| crystal | case | method | remark | result |
|---|---|---|---|---|
| gas-phase reaction GeMe3Br → GeMe3 + Br | - | a collision-limit estimate on r²SCAN-D4//PBE0-D3(BJ) | not checked against measurements | upper limit of log10 k∞ (k∞ in s⁻¹) at 200 °C -24.2; upper limit of log10 k∞ (k∞ in s⁻¹) at 300 °C -17.0; upper limit of log10 k∞ (k∞ in s⁻¹) at 400 °C -12.0 |
| the gas-phase reaction Ti(OMe)4(NMe3) → Ti(OMe)4 + NMe3 | - | a collision-limit estimate on r²SCAN-D4//PBE0-D3(BJ) | not checked against measurements; at the collision or kT/h limit | upper limit of log10 k∞ (k∞ in s⁻¹) at 300 °C 13.1 |
| gas-phase reaction Zn(hfac)2 → Zn(hfac) + hfac | hfac: hexafluoroacetylacetonato | a collision-limit estimate on ωB97M-V//PBE0-D3(BJ) | not checked against measurements | upper limit of log10 k∞ (k∞ in s⁻¹) at 200 °C -26.2; upper limit of log10 k∞ (k∞ in s⁻¹) at 300 °C -17.8; upper limit of log10 k∞ (k∞ in s⁻¹) at 400 °C -11.9 |
| gas-phase reaction V(NtBu)(NH2)3 → V(NtBu)(NH2)2 + NH2 | - | a collision-limit estimate on ωB97M-V//PBE0-D3(BJ) | not checked against measurements; unsure, as CCSD(T) disagrees | upper limit of log10 k∞ (k∞ in s⁻¹) at 200 °C -13.2; upper limit of log10 k∞ (k∞ in s⁻¹) at 300 °C -7.6; upper limit of log10 k∞ (k∞ in s⁻¹) at 400 °C -3.7 |
| the gas-phase reaction Li(NH2) → Li + NH2 | - | a collision-limit estimate on r²SCAN-D4//PBE0-D3(BJ) | not checked against measurements | upper limit of log10 k∞ (k∞ in s⁻¹) at 200 °C -15.2; upper limit of log10 k∞ (k∞ in s⁻¹) at 300 °C -9.8; upper limit of log10 k∞ (k∞ in s⁻¹) at 400 °C -6.0 |
| gas-phase reaction [Zn(OH)2]2 → 2 Zn(OH)2 | - | a collision-limit estimate on r²SCAN-D4//PBE0-D3(BJ) | not checked against measurements | upper limit of log10 k∞ (k∞ in s⁻¹) at 200 °C 2.1; upper limit of log10 k∞ (k∞ in s⁻¹) at 300 °C 4.9; upper limit of log10 k∞ (k∞ in s⁻¹) at 400 °C 6.8 |
| gas-phase reaction AsH2Ph → AsH2 + Ph | - | a collision-limit estimate on CCSD(T)//PBE0-D3(BJ) | not checked against measurements | upper limit of log10 k∞ (k∞ in s⁻¹) at 200 °C -15.4; upper limit of log10 k∞ (k∞ in s⁻¹) at 300 °C -9.6; upper limit of log10 k∞ (k∞ in s⁻¹) at 400 °C -5.5 |
| gas-phase reaction AgCl(OH2) → AgCl + H2O | - | a collision-limit estimate on PBE0-D3(BJ) | not checked against measurements | upper limit of log10 k∞ (k∞ in s⁻¹) at 200 °C 8.4; upper limit of log10 k∞ (k∞ in s⁻¹) at 300 °C 9.8; upper limit of log10 k∞ (k∞ in s⁻¹) at 400 °C 10.7 |
| gas-phase reaction SiF3(Me-amd) → SiF2(Me-amd) + F | Me-amd: N,N'-dimethylacetamidinato | a collision-limit estimate on CCSD(T)//PBE0-D3(BJ) | not checked against measurements | upper limit of log10 k∞ (k∞ in s⁻¹) at 200 °C -56.6; upper limit of log10 k∞ (k∞ in s⁻¹) at 300 °C -43.6; upper limit of log10 k∞ (k∞ in s⁻¹) at 400 °C -34.4 |
| the gas-phase reaction FeF → Fe + F | - | a collision-limit estimate on PBE0-D3(BJ) | not checked against measurements; a ground state's spin is unsure | upper limit of log10 k∞ (k∞ in s⁻¹) at 200 °C -36.1; upper limit of log10 k∞ (k∞ in s⁻¹) at 300 °C -27.1; upper limit of log10 k∞ (k∞ in s⁻¹) at 400 °C -20.8 |
| gas-phase reaction InCl2(NHMe) → InCl2 + NHMe | - | a collision-limit estimate on ωB97M-V//PBE0-D3(BJ) | not checked against measurements | upper limit of log10 k∞ (k∞ in s⁻¹) at 200 °C -9.5; upper limit of log10 k∞ (k∞ in s⁻¹) at 300 °C -4.5; upper limit of log10 k∞ (k∞ in s⁻¹) at 400 °C -1.0 |
| the gas-phase reaction Zn(acac)2(py) → Zn(acac)2 + pyridine | acac: acetylacetonato, py: pyridine | a collision-limit estimate on ωB97M-V//PBE0-D3(BJ) | not checked against measurements | upper limit of log10 k∞ (k∞ in s⁻¹) at 200 °C 13.0 |
| gas-phase reaction LaCl3(C2H4) → LaCl3 + C2H4 | - | a collision-limit estimate on ωB97M(2)//PBE0-D3(BJ) | not checked against measurements | upper limit of log10 k∞ (k∞ in s⁻¹) at 200 °C 9.0; upper limit of log10 k∞ (k∞ in s⁻¹) at 300 °C 10.2; upper limit of log10 k∞ (k∞ in s⁻¹) at 400 °C 11.1 |
| gas-phase reaction TeH(NCO) → TeH + NCO | - | a collision-limit estimate on r²SCAN-D4//PBE0-D3(BJ) | not checked against measurements; spin-orbit coupling is treated only roughly | upper limit of log10 k∞ (k∞ in s⁻¹) at 200 °C -8.3; upper limit of log10 k∞ (k∞ in s⁻¹) at 300 °C -4.0; upper limit of log10 k∞ (k∞ in s⁻¹) at 400 °C -0.9 |
| gas-phase reaction [Cu(NH2)]2 → 2 Cu(NH2) | - | a collision-limit estimate on r²SCAN-D4//PBE0-D3(BJ) | not checked against measurements | upper limit of log10 k∞ (k∞ in s⁻¹) at 200 °C -7.6; upper limit of log10 k∞ (k∞ in s⁻¹) at 300 °C -3.1; upper limit of log10 k∞ (k∞ in s⁻¹) at 400 °C 0.1 |
| the gas-phase reaction Zr(NiPr2)4 → Zr(NiPr2)3 + NiPr2 | - | a collision-limit estimate on ωB97M(2)//PBE0-D3(BJ) | not checked against measurements; the functionals disagree widely | upper limit of log10 k∞ (k∞ in s⁻¹) at 200 °C -15.6; upper limit of log10 k∞ (k∞ in s⁻¹) at 300 °C -9.1; upper limit of log10 k∞ (k∞ in s⁻¹) at 400 °C -4.6 |
| gas-phase reaction SeMe(OSiMe3) → SeMe + OSiMe3 | - | a collision-limit estimate on PBE0-D3(BJ) | not checked against measurements | upper limit of log10 k∞ (k∞ in s⁻¹) at 200 °C -10.4; upper limit of log10 k∞ (k∞ in s⁻¹) at 300 °C -5.3; upper limit of log10 k∞ (k∞ in s⁻¹) at 400 °C -1.8 |
| the gas-phase reaction GaH2(OH) → GaH(OH) + H | - | a collision-limit estimate on ωB97M-V//PBE0-D3(BJ) | not checked against measurements | upper limit of log10 k∞ (k∞ in s⁻¹) at 200 °C -19.7; upper limit of log10 k∞ (k∞ in s⁻¹) at 300 °C -13.4; upper limit of log10 k∞ (k∞ in s⁻¹) at 400 °C -8.9 |
| gas-phase reaction Hf(SiMe3)4 → Hf(SiMe3)3 + SiMe3 | - | a collision-limit estimate on ωB97M-V//PBE0-D3(BJ) | not checked against measurements | upper limit of log10 k∞ (k∞ in s⁻¹) at 200 °C -9.0; upper limit of log10 k∞ (k∞ in s⁻¹) at 300 °C -3.9; upper limit of log10 k∞ (k∞ in s⁻¹) at 400 °C -0.3 |
| gas-phase reaction PbF2 → PbF + F | - | a collision-limit estimate on CCSD(T)//PBE0-D3(BJ) | not checked against measurements; spin-orbit coupling is treated only roughly | upper limit of log10 k∞ (k∞ in s⁻¹) at 200 °C -31.0; upper limit of log10 k∞ (k∞ in s⁻¹) at 300 °C -22.8; upper limit of log10 k∞ (k∞ in s⁻¹) at 400 °C -17.1 |
| gas-phase reaction Cu(acac)(PH3) → Cu(acac) + PH3 | acac: acetylacetonato | a collision-limit estimate on ωB97M-V//PBE0-D3(BJ) | not checked against measurements | upper limit of log10 k∞ (k∞ in s⁻¹) at 200 °C 2.5; upper limit of log10 k∞ (k∞ in s⁻¹) at 300 °C 5.0; upper limit of log10 k∞ (k∞ in s⁻¹) at 400 °C 6.7 |
| gas-phase reaction Zr(OiPr)4 → Zr(OiPr)3 + OiPr | - | a collision-limit estimate on ωB97M-V//PBE0-D3(BJ) | not checked against measurements | upper limit of log10 k∞ (k∞ in s⁻¹) at 200 °C -32.6; upper limit of log10 k∞ (k∞ in s⁻¹) at 300 °C -23.3; upper limit of log10 k∞ (k∞ in s⁻¹) at 400 °C -16.7 |
| gas-phase reaction TeMe(SiH3) → TeMe + SiH3 | - | a collision-limit estimate on r²SCAN-D4//PBE0-D3(BJ) | not checked against measurements; spin-orbit coupling is treated only roughly | upper limit of log10 k∞ (k∞ in s⁻¹) at 200 °C -9.3; upper limit of log10 k∞ (k∞ in s⁻¹) at 300 °C -4.6; upper limit of log10 k∞ (k∞ in s⁻¹) at 400 °C -1.4 |
| gas-phase reaction Zn(allyl)2 → Zn(allyl) + allyl | - | a collision-limit estimate on CCSD(T)//PBE0-D3(BJ) | not checked against measurements; the program warned about an electronic state | upper limit of log10 k∞ (k∞ in s⁻¹) at 200 °C -8.2; upper limit of log10 k∞ (k∞ in s⁻¹) at 300 °C -3.4; upper limit of log10 k∞ (k∞ in s⁻¹) at 400 °C 0.0 |
| gas-phase reaction AlI → Al + I | - | a collision-limit estimate on r²SCAN-D4//PBE0-D3(BJ) | not checked against measurements | upper limit of log10 k∞ (k∞ in s⁻¹) at 200 °C -23.9; upper limit of log10 k∞ (k∞ in s⁻¹) at 300 °C -17.1; upper limit of log10 k∞ (k∞ in s⁻¹) at 400 °C -12.3 |
| gas-phase reaction SiF3Br → SiF2Br + F | - | a collision-limit estimate on PBE0-D3(BJ) | not checked against measurements | upper limit of log10 k∞ (k∞ in s⁻¹) at 200 °C -52.0; upper limit of log10 k∞ (k∞ in s⁻¹) at 300 °C -39.8; upper limit of log10 k∞ (k∞ in s⁻¹) at 400 °C -31.2 |
| gas-phase reaction CdEt2 → CdEt + Et | - | a collision-limit estimate on CCSD(T)//PBE0-D3(BJ) | not checked against measurements | upper limit of log10 k∞ (k∞ in s⁻¹) at 200 °C -6.1; upper limit of log10 k∞ (k∞ in s⁻¹) at 300 °C -1.6; upper limit of log10 k∞ (k∞ in s⁻¹) at 400 °C 1.5 |
| gas-phase reaction PH3 → PH2 + H | - | a collision-limit estimate on ωB97M-V//PBE0-D3(BJ) | not checked against measurements | upper limit of log10 k∞ (k∞ in s⁻¹) at 200 °C -21.5; upper limit of log10 k∞ (k∞ in s⁻¹) at 300 °C -14.8; upper limit of log10 k∞ (k∞ in s⁻¹) at 400 °C -10.1 |
| gas-phase reaction SnMe3(OSiH3) → SnMe3 + OSiH3 | - | a collision-limit estimate on ωB97M-V//PBE0-D3(BJ) | not checked against measurements | upper limit of log10 k∞ (k∞ in s⁻¹) at 200 °C -28.9; upper limit of log10 k∞ (k∞ in s⁻¹) at 300 °C -20.6; upper limit of log10 k∞ (k∞ in s⁻¹) at 400 °C -14.8 |
| the gas-phase reaction AsMe2(OtBu) → AsMe2 + OtBu | - | a collision-limit estimate on PBE0-D3(BJ) | not checked against measurements | upper limit of log10 k∞ (k∞ in s⁻¹) at 200 °C -12.5; upper limit of log10 k∞ (k∞ in s⁻¹) at 300 °C -7.0; upper limit of log10 k∞ (k∞ in s⁻¹) at 400 °C -3.1 |
| gas-phase reaction ScI → Sc + I | - | a collision-limit estimate on ωB97M(2)//PBE0-D3(BJ) | not checked against measurements; a ground state's spin is unsure | upper limit of log10 k∞ (k∞ in s⁻¹) at 200 °C -15.5; upper limit of log10 k∞ (k∞ in s⁻¹) at 300 °C -10.2; upper limit of log10 k∞ (k∞ in s⁻¹) at 400 °C -6.4 |
| gas-phase reaction [Al(NHtBu)3]2 → 2 Al(NHtBu)3 | - | a collision-limit estimate on ωB97M-V//PBE0-D3(BJ) | not checked against measurements | upper limit of log10 k∞ (k∞ in s⁻¹) at 200 °C -4.3; upper limit of log10 k∞ (k∞ in s⁻¹) at 300 °C 0.2; upper limit of log10 k∞ (k∞ in s⁻¹) at 400 °C 3.4 |